First-principles data

At the AM05 level, Sc3NiCu2 (Cmmm) (remark: doubtful: it includes the strain energy of another functional's geometry) shows an enthalpy of formation of -0.31 eV atom⁻¹. At the GW (G0W0@HSE06) level, CaTe (P63/mmc) (at 1.5 GPa, started as wurtzite) shows a calculated direct band gap of 3.958 eV. According to GGA-PBEsol, MoTaAlC (P63mc) has a density of states within about 0.2 eV of the Fermi energy of 0.414 states/eV per atom, a G_VRH of 131.5 GPa, a VRH Young's modulus of 324.6 GPa, an elastic tensor component C11 of 361.2 GPa, an elastic tensor component C12 of 91.37 GPa and an elastic tensor component C13 of 149.0 GPa. At the GGA-PBEsol level, cotunnite-type barium hydride shows a Debye temperature derived from elastic moduli of 249.1 K. According to r²SCAN, ordered ZrAl0.5In0.5 (I4/mmm) (fixed Zr2ZnIn cell) has a product of resistivity and electron mean free path in the ab plane of 9.649 10⁻¹⁶ Ω m² and a c-axis resistivity–mean free path product of 19.74 10⁻¹⁶ Ω m². According to GGA-PBEsol, ZrGaCd2 (I4/mmm) has a volume of 19.6 Å³ per atom. At the HSE level, WRh2Al (P4/mmm) (remark: doubtful: it includes the strain energy of another functional's geometry) shows an enthalpy of formation of -0.76 eV atom⁻¹. According to GGA-PBEsol, Cs2LiScCl6 (P-3m1) has an elastic tensor component C13 of 4.10 GPa, an elastic tensor component C33 of 41.23 GPa, an elastic tensor component C44 of 2.86 GPa, a ν (Hill average) of 0.303, a polycrystalline longitudinal sound velocity of 2.722 km s⁻¹ and a polycrystalline transverse sound velocity of 1.447 km s⁻¹.